First-principles data

1. amorphous phase of InGaZnO4 (3 K/ps quench), O atom (neighbours Ga at 1.87 Å (which has 4 O), Zn at 1.89 Å (4 O), Zn at 1.94 Å (4 O); 2.39 Å from the defect) at interstitial H (charge 0; as H on metal; nearest metals Zn at 1.8 Å, Ga at 2.2 Å, Zn at 2.4 Å, Zn at 2.6 Å and Ga at 2.7 Å): r2SCAN (remark: a learned potential made the glass; this form is never the stable one in HSE06) contact hyperfine parameter for O-17 -28.3 MHz, ¹⁷O hyperfine coupling Axx (smallest-magnitude principal value) -4.0 MHz, intermediate-magnitude principal value of the ¹⁷O hyperfine tensor -4.4 MHz, principal ¹⁷O hyperfine coupling constant of largest magnitude -76.6 MHz
2. α-quartz silicon(IV) oxide, aluminum-for-silicon substitution (AlSi): r2SCAN with HSE06 band edges + a polaron self-interaction correction (remark: this method missed its lab check on levels) ZPL energy for electron capture by the 0 charge state 5.25 eV, lattice relaxation energy for electron capture by the 0 charge state 1.41 eV, average phonon energy for electron capture in charge state 0 90 meV, lower bound to the Huang-Rhys S factor for electron capture at a centre in charge state 0 15.6, classical barrier for nonradiative electron capture in the 0 charge state 2.61 eV, 300 K emission peak width (FWHM) for capture of a CBM electron by the 0 charge state 0.87 eV
3. substrate-free HfO2 film with a thickness of 6 cation layers, cut parallel to the (001) plane of the polar Pca21 crystal, polar direction c, O → 2 Cl exchanges at a density of 1 per 26 Å² per surface, face signs follow the as-cut polarization: HSE06 on r2SCAN+rVV10 geometries (remark: not checked against measurements; the film left that phase as it relaxed, and what it became depends on the search; rough, as the bare film leaves this phase) reaction energy relative to the bare film per O replaced by 2 Cl, consuming HCl and releasing H2O (negative if favorable) -0.538 eV
4. Co at the symmetric [1-210] tilt grain boundary with (10-11) boundary plane in hcp Ru, solute at the most compressed Ru site of the GB, 1 atom per 0.66 nm²: r2SCAN (remark: this method missed its lab check) segregation energy ΔE_seg from a bulk Ru substitutional site (negative if bound) -0.43 eV